Computed values

When kesterite-type SnZnCu2S4 (+1% strain applied along the [001] axis) is calculated with hybrid DFT (HSE06), the computed smallest direct gap is 1.440 eV, the energy relative to the unstrained cell is 0.334 meV/atom and the uniaxial stress, positive in tension is 0.530 GPa.
When Sn5InNi6 (space group R32) is calculated with BEEF-vdW, the volume is 18 Å³ per atom.
We ran LDA (VWN) on SnLa3 (space group Pm-3m) and found that its density of states within about 0.4 eV of the Fermi level is 1.179 states/eV per atom.
We ran r²SCAN+D3(BJ)-ATM on Au2IrCd3 (space group P4/mmm) and found that its volume is 18 Å³ per atom.
We ran LAK on InLa (space group Imma) and found that its density of states within about 0.2 eV of the Fermi level is 0.430 states/eV per atom and its mean Fermi velocity is 5.313 10⁵ m/s.
We ran DFT (LDA) on MnCdP (space group P4/nmm) (remark: doubtful) and found that its volume is 14 Å³ per atom.
We ran hybrid DFT (HSE06) on CaTiF6 (space group Fm-3m) and found that its lattice constant a is 8.255 Å, its density is 2.384 g/cm³ and its mean distance to the nearest neighbour is 1.914 Å.
When V3Mo2 (space group R-3m) is calculated with AM05, the density of states within about 0.2 eV of the Fermi level is 0.866 states/eV per atom.
When Pb4AgNi (space group P4/mmm) is calculated with DFT (r2SCAN), the density of states within about 0.2 eV of the Fermi level is 0.508 states/eV per atom.
We ran PET-OMat-S (machine-learned potential) on CdAg2SiS4 (space group I-42m) and found that its elastic constant C44 is 23.35 GPa, its Poisson's ratio (Hill average) is 0.361, its longitudinal speed of sound in a polycrystal is 4.269 km/s, its transverse speed of sound in a polycrystal is 1.993 km/s and its elastic Debye temperature is 235.7 K.
When AlYN2 (space group P3m1) is calculated with DFT (r2SCAN), the formation energy is -1.5 eV per atom.
We ran TASK on ZnMgC2N4 (space group R-3m) (1/1 superlattice) and found that its hole mass (harmonic mean over directions) is 1.278 m_e.
We ran DFT (r2SCAN) on AlGa2Ir3 (space group P4/mmm) (+1.5% equibiaxial strain in (001)) (remark: doubtful: the average over energy may be far from the value at the Fermi level itself, and can even change the other way) and found that its density of states within about 0.2 eV of the Fermi level is 0.473 states/eV per atom.
When CrYF6 (space group R-3) (lattice fixed to that of BiCrF6) is calculated with PBEsol+U, the largest spin moment on one atom is 2.887 μB.
We ran RPA@r²SCAN on PtRb2 (space group Fm-3m) and found that its formation energy is -0.1 eV per atom.
When InCdAlO4 (space group R3m) is calculated with MACE-MPA-0 (machine-learned potential), the volume is 13 Å³ per atom.
When GaScInN3 (space group P2/m) is calculated with DFT-PBEsol (remark: without LO-TO splitting), the highest zone-center phonon frequency is 640 cm⁻¹.
When KIrSe2 (space group R3m) is calculated with DFT-PBEsol, the formation energy is -0.6 eV per atom.
When stannite-type CdCu2SiTe4 (under biaxial strain of +3% in the (110) plane, other dimensions fixed) is calculated with DFT-PBEsol (remark: doubtful: the gap is so narrow that the bands may be crossed or inverted), the computed band gap is 0.1 eV.
When Zr2CoNi (space group P21/m) (+1% biaxial strain in the (001) plane, other dimensions held) is calculated with r²SCAN+rVV10, the density of states within about 0.2 eV of the Fermi level is 0.822 states/eV per atom, the energy relative to the unstrained cell is 3.412 meV/atom and the mean in-plane stress, positive in tension is 3.275 GPa.
When TiMoCN (space group P2/m) is calculated with DFT-PBEsol, the computed band gap is 0.0 eV.
When Sr2Zr3O8 (space group C2/m) is calculated with DFT-PBEsol, the volume is 15 Å³ per atom.
We ran PET-OMAD-S (machine-learned potential) on PbAlSc3 (space group Pm-3m) (remark: without LO-TO splitting) and found that its highest zone-center phonon frequency is 448 cm⁻¹.
We ran DFT (LDA) on Al3AsSb2 (space group P3m1) and found that its volume is 26 Å³ per atom.